Calculated properties

transition-state theory on rev-vdW-DF2//r2SCAN+rVV10 run on OH-terminated amorphous HfO2 (6.7 OH nm⁻²), tricarbonyl(trimethylenemethane)ruthenium adsorbed on a full inhibitor layer of butanethiol (bound by BuSH + OH* → C4H9S* + H2O; 3.3 per nm²), 1.19 nm² cell (remark: not checked against measurements; one patch of a glass that a learned potential made; with estimated vibrations) finished: log10 of the first-order rate constant for molecular desorption in s⁻¹ at 150 °C = 12.3
transition-state theory on ωB97M-V//r2SCAN+rVV10 run on methylated amorphous SiO2 (a model of SiOCH), with 2.8 Si-CH3 and 1.4 OH per nm², (2,4-dimethylpentadienyl)(ethylcyclopentadienyl)ruthenium adsorbed on a full inhibitor layer of acetic acid (bound by AcOH + OH* → C2H3O2* + H2O; 0.7 per nm²), 1.45 nm² cell (remark: not checked against measurements; one patch of a glass that a learned potential made; the slab may have a lower form; with estimated vibrations) finished: log10 of the first-order rate constant for molecular desorption in s⁻¹ at 150 °C = 11.0, log10 of the first-order rate constant for molecular desorption in s⁻¹ at 250 °C = 12.6
transition-state theory on optB88-vdW//r2SCAN+rVV10 run on H/Si(100)-(2×1) at one H per dimer atom, Mo(CO)6 adsorbed, 1.18 nm² cell (remark: not checked against measurements) finished: log10 of the first-order rate constant for molecular desorption in s⁻¹ at 150 °C = 11.6, log10 of the first-order rate constant for molecular desorption in s⁻¹ at 250 °C = 12.5
transition-state theory on r2SCAN+rVV10 run on TiN(111), with a full layer of O in the places of the next N, and H on one O in three, carrying the product of O-H* + RuCp2 → O-Ru(C5H5)* + CpH, H2 adsorbed, 0.93 nm² cell (remark: not checked against measurements) finished: log10 of the first-order rate constant for molecular desorption in s⁻¹ at 350 °C = 13.1, log10 of the first-order rate constant for molecular desorption in s⁻¹ at 450 °C = 13.0
transition-state theory on HSE06-D3(BJ)//r2SCAN+rVV10 run on amorphous Si3N4, surface groups: 4.3 NH2/nm² + 4.3 NH/nm², MoCl5 adsorbed on a full inhibitor layer of benzenethiol (bound by PhSH + NH2* → C6H5S* + NH3; 3.4 per nm²), 1.16 nm² cell (remark: not checked against measurements; one patch of a glass that a learned potential made; the slab has a lower form; with estimated vibrations) finished: log10 of the first-order rate constant for molecular desorption in s⁻¹ at 250 °C = 11.8, log10 of the first-order rate constant for molecular desorption in s⁻¹ at 400 °C = 12.9
transition-state theory on rev-vdW-DF2//r2SCAN+rVV10 run on OH-terminated amorphous Al2O3 (7.2 OH nm⁻²), bis(cyclopentadienyl)dimethylhafnium adsorbed, 1.11 nm² cell (remark: not checked against measurements; includes a surface proton's move; one patch of a glass that a learned potential made; the slab has a lower form) finished: log10 of the first-order rate constant for molecular desorption in s⁻¹ at 150 °C = 11.8
transition-state theory on optB88-vdW//r2SCAN+rVV10 run on bare Ru(0001) surface, bis(2,4-dimethylpentadienyl)ruthenium adsorbed on a full inhibitor layer of (dimethylamino)trimethylsilane (bound by SiMe3(NMe2) → SiC5H14N* + ½ H2; 1.9 per nm²), 1.57 nm² cell (remark: not checked against measurements; with estimated vibrations) finished: log10 of the first-order rate constant for molecular desorption in s⁻¹ at 150 °C = 12.8
transition-state theory on rev-vdW-DF2//r2SCAN+rVV10 run on bare Cu(111) surface, tetrakis(dimethylamido)hafnium adsorbed on a full inhibitor layer of (dimethylamino)dimethyl(octyl)silane (bound by SiMe2(nOct)(NMe2) → SiC12H28N* + ½ H2; 1.3 per nm²), 1.48 nm² cell (remark: not checked against measurements; with estimated vibrations) finished: log10 of the first-order rate constant for molecular desorption in s⁻¹ at 150 °C = 12.3
transition-state theory on rev-vdW-DF2//r2SCAN+rVV10 run on bare Mo(110), dicarbonyl(methylcyclopentadienyl)(nitrosyl)molybdenum adsorbed on a full inhibitor layer of bis(dimethylamino)dimethylsilane (bound by SiMe2(NMe2)2 → SiC6H17N2* + ½ H2; 2.0 per nm²), 1.54 nm² cell (remark: not checked against measurements; with estimated vibrations) finished: log10 of the first-order rate constant for molecular desorption in s⁻¹ at 150 °C = 12.1
transition-state theory on optB88-vdW//r2SCAN+rVV10 run on bare W(110) surface, tetrakis(tert-butoxo)hafnium adsorbed on a full inhibitor layer of acetic acid (bound by AcOH → C2H3O2* + ½ H2; 7.4 per nm²), 1.48 nm² cell (remark: not checked against measurements; with estimated vibrations) finished: log10 of the first-order rate constant for molecular desorption in s⁻¹ at 150 °C = 10.0, log10 of the first-order rate constant for molecular desorption in s⁻¹ at 250 °C = 12.1
transition-state theory on r2SCAN+rVV10 run on bare Co(0001) surface, HfCl4 adsorbed on a full inhibitor layer of acetylacetone (enol) (bound by Hacac → C5H7O2* + ½ H2; 2.7 per nm²), 1.47 nm² cell (remark: not checked against measurements; with estimated vibrations) finished: log10 of the first-order rate constant for molecular desorption in s⁻¹ at 150 °C = 12.5
transition-state theory on r2SCAN+rVV10 run on amorphous TiO2 with 4.1 OH per nm², tetrakis(dimethylamido)titanium adsorbed on a full inhibitor layer of (dimethylamino)trimethylsilane (bound by SiMe3(NMe2) + H* → SiC3H9* + C2H7N; 3.4 per nm²), 1.46 nm² cell (remark: not checked against measurements; one patch of a glass that a learned potential made; with estimated vibrations) finished: log10 of the first-order rate constant for molecular desorption in s⁻¹ at 150 °C = 12.7